First-principles data

With ωB97X-D3(BJ), we obtain for the transition state of the gas-phase protolysis Pt(CH3)2CpF + HF → Pt(CH3)CpF2 + CH4 (singlet path) an incipient H–C bond distance of 1.28 Å and a BO_Mayer(H–C) of the forming bond of 0.51.

With ωB97X-D3(BJ), we obtain for the transition state of the gas-phase protolysis Ni(CH2CHCH2)Cp + CH3SH → Ni(CH2CHCH2)(CH3S) + CpH (singlet reaction channel) an incipient H–C bond distance of 1.32 Å and a BO_Mayer(H–C) of the forming bond of 0.50.